1. Pd4H3 in R-3m, no. 166: rev-vdW-DF2 density 10.54 g/cc, formation energy ΔEcp relative to the most competing phases 17 meV atom⁻¹, DOS(EF) 0.26 per eV per atom
2. MoBO3 in P63/m, no. 176: Boltzmann equation in r2SCAN+U (remark: without scattering by spins) lattice thermal conductivity anisotropy κ_max/κ_min at 300 K (r2SCAN+U, BTE) 1.54, r2SCAN+U phonon thermal conductivity at 300 K in the direction of poorest heat conduction 23.5 W/(m K), r2SCAN+U BTE lattice thermal conductivity κ_lat at 300 K, averaged over x, y and z 27.70 W/(m K)
3. Au3Zn2CuSi2Te8 (100) surface in P2, no. 3: r2SCAN ionisation energy 5.46 eV
4. Pr2BC2 (101) surface in I4/mmm, no. 139: r2SCAN work function 2.27 eV